Simulation summary

compound  symmetry  theory  bulk modulus B0 [GPa]  expt.
PtSi (platinum silicide)  Fm-3m  DFT (PBE)  164  -
cesium-I  -  DFT (r2SCAN)  2  bulk modulus 2 GPa (298 K, isothermal)
La2PdNiGa4  Amm2  PET-OMat-S (machine-learned potential)  80  -
Pt6CuAl  P4/mmm  MACE-MPA-0 (machine-learned potential)  218  -
B1 indium nitride  -  DFT (PBE)  160  bulk modulus 170 GPa (rocksalt)
Sc3InO6  Cm  SevenNet-0 (machine-learned potential)  138  -
InGa3As3Sb  Cm  GFN1-xTB (tight binding)  59  -
NbBiK2O6  P4/mmm  PET-OMat-S (machine-learned potential)  110  -